Bi₃La₃O₁₁ in Pn3̄ was studied in DFT-r2SCAN, where its net moment equals 0.0 μB/atom.

SnCdHgS₄ in I4̄ was studied in r2SCAN+rVV10, where its energy of formation equals -0.5 eV/atom.

Within r2SCAN, for the best-conducting or the mean polarisation, TiGaAl2 in I4/mmm (remark: above a zero of ε1 at 1.01 eV that is too damped to count) is found to have an energy of the lowest plasmon for the best-conducting or the mean polarisation of 15.98 eV.

LiNaB₂C₂ in P6̄m2 was studied in DFT-r2SCAN, where its bulk modulus equals 150 GPa.

CuLiS₂ in Pnnm was studied in DFT-r2SCAN, where its shear modulus equals 24 GPa and its Young's modulus equals 61 GPa.

Within phonons alone in r2SCAN, at 300 K, ZnW₂V₂Ti₂ in I4/mmm is found to have a mean free path of electrons at 300 K in r2SCAN of 2.3 nm.

CdInSbTe in R3m (no spin) was studied in DFT-r2SCAN, where its density equals 5.52 g/cm³ and its states at Fermi level equals 0.114 per eV per atom.

WTiMgLiO₆ in R3 was studied in r2SCAN+rVV10, where its energy of formation equals -2.8 eV/atom.

Within r2SCAN+rVV10, the (1 0 1̄) ReTa₅Cs₆OCl₄F₃₀ surface in P1 (different surface termination) (remark: perhaps lowered by a distortion) is found to have a surface energy of 0.2 J/m2.

trisilicon tetranitride in P6̄ was studied in DFT-r2SCAN, where its bulk modulus equals 245 GPa. In the lab, Si3N4 (β, P63/m) shows a bulk modulus of 220 GPa (ceramic, isotropic polycrystal).

Within DFT-HSE06, NbBa₂TlO₆ in Fm3̄m is found to have an energy of formation of -2.4 eV/atom.

BeCo₃Si₄ in C2/m was studied in DFT-PBEsol, where its computed band gap equals 0.0 eV.